First-principles data

r2SCAN run on NaRbAsH [P3m1, trigonal] finished: formation energy = -0.45 eV per atom
HSE06 run on Fr2Rb6Te3Se [Fmm2] finished: formation energy = -1.10 eV per atom
HSE06 run on AlNb [Cmcm, orthorhombic] finished: formation energy = -0.35 eV per atom
rMS-RPBEl run on SnGaSe3 [P-31m, trigonal] (remark: doubtful: it includes the strain energy of another functional's geometry) finished: formation energy = -0.22 eV per atom
optB86b-vdW run on GaCuHf4C2 [P-6m2, hexagonal] (remark: doubtful: it includes the strain energy of another functional's geometry) finished: formation energy = -0.66 eV per atom
WC run on ordered ZnSe0.75Te0.25 [Cm, monoclinic] (remark: doubtful: it includes the strain energy of another functional's geometry) finished: formation energy = -0.57 eV per atom
r2SCAN run on Cu5AuAs2 [I4/mmm] finished: formation energy = 0.46 eV per atom
optB88-vdW run on AsSeCl [P21/m, monoclinic] finished: formation energy = -0.47 eV per atom
PBEsol run on Sn2S5 [C2/m, monoclinic] finished: formation energy = -0.09 eV per atom
HSE06 run on Au2YSi2 [I4/mmm, tetragonal] finished: formation energy = -0.61 eV per atom
PBEsol run on BiHgCsF6 [P3, trigonal] finished: formation energy = -2.16 eV per atom
r2SCAN run on BiZn2Pb2SbF2 [P4mm, tetragonal] finished: formation energy = -0.90 eV per atom
HSE06 run on SnSiC [P-3m1, trigonal] finished: formation energy = 0.63 eV per atom
rVV10 run on ordered SnS1.75Se0.25 [Cm, monoclinic] finished: formation energy = -0.47 eV per atom
optB88-vdW run on OsSi4As4 [P1, triclinic] (remark: doubtful: it includes the strain energy of another functional's geometry) finished: formation energy = -0.11 eV per atom
MACE-MPA-0 (machine-learned potential) run on ordered HgSe0.5Te0.5 [P3m1, trigonal] finished: formation energy = -0.19 eV per atom
PBEsol run on Ga5N4Sb [R3m] finished: formation energy = -0.36 eV per atom
r2SCAN run on ordered Al0.25Ga0.75O [P1, triclinic] finished: formation energy = -1.97 eV per atom
r2SCAN run on SnIn2Ni3 [R32, rhombohedral] finished: formation energy = -0.11 eV per atom
rev-vdW-DF2 run on CuScMg2 [F-43m, cubic] finished: formation energy = -0.06 eV per atom
r2SCAN run on CuAuPt2 [P4/mmm, tetragonal] finished: formation energy = -0.04 eV per atom
rev-vdW-DF2 run on In2Ga2AsBi3 [Pmm2, orthorhombic] (remark: doubtful: it includes the strain energy of another functional's geometry) finished: formation energy = 0.04 eV per atom
r2SCAN run on SrZnC2N4 [Cmcm] finished: formation energy = -0.60 eV per atom
PET-MAD-S 1.6 (machine-learned potential) run on Zn6SSeTe4 [P3m1, trigonal] finished: formation energy = -0.66 eV per atom